At the r2SCAN+rVV10 with HSE06 band edges level, a Br(Se) center in K2GeSe3 [P-1, #2] (site 2i at 0.37 0.81 0.92) shows a trap level E_t − E_v (+1/0) of 1.45 eV, a trap depth E_c − E_t (+1/0) of 1.22 eV, a trap level E_t − E_v (0/−1) of 1.64 eV and a trap depth E_c − E_t (0/−1) of 1.02 eV.

According to DD-RSH-CAM, a V(O) center in Tm3B5O12 [Pmna, #53] (site 4h at 0 0.24 0.93) (remark: further charges may be stable; 4f levels left out) has a trap level E_t − E_v (+2/0) of 5.61 eV, a trap depth E_c − E_t (+2/0) of 3.33 eV, a trap level E_t − E_v (0/−1) of 8.30 eV and a trap depth E_c − E_t (0/−1) of 0.65 eV.

According to r2SCAN+rVV10 with HSE06 band edges, an Al(Ge) center in beta-GeSe2 [P2_1/c, #14] (site 4e at 0.33 0.69 0.23) has a trap level E_t − E_v (0/−1) of 0.60 eV and a trap depth E_c − E_t (0/−1) of 1.84 eV.

At the r2SCAN with HSE06 band edges level, a dysprosium substitutional on tin in trigonal AlO6SbSn [P-31c, trigonal] (remark: further charges may be stable; 4f levels left out) shows a trap level E_t − E_v (0/−1) of 1.18 eV and a trap depth E_c − E_t (0/−1) of 2.39 eV.